We ran GGA-PBEsol on V_Al^0 (site 4 of 6) in monoclinic Al6Cu2AgNi in Cm (30-atom cell) and found that its DOS within ~0.4 eV of EF is 0.228 states/eV per atom.
We ran HSE on Cd_Cu in triclinic TaCuRb2Se4 in P-1 (1 in 4) (remark: doubtful: the cell isn't fully relaxed) and found that its calculated widest gap in the density of states around EF is 2.037 eV, its calculated electronic gap between occupied and empty levels is 0.691 eV, its total spin magnetic moment of the cell is 1 μ_B and its highest spin moment of any atom is 0.439 μ_B.
We ran vdW-DF-cx on the (100) tetragonal Sn3PdBa surface in I4mm (7.3 Å film) and found that its DOS within ~0.2 eV of EF is 0.533 states/eV per atom.
When the (010) monoclinic ZnCd2Mg2S5 surface in Cm (4.0 Å film) is calculated with r2SCAN+SOC (remark: doubtful: it includes the strain energy of another functional's geometry), the E_surf is 0.47 J m-2.